First-principles data

r2SCAN+D3(BJ) gives a two-dimensional (2D) nanosheet of SnGeBi4Se8 (No. 8) (1-layer slab) (remark: doubtful) an IP of 5.79 eV.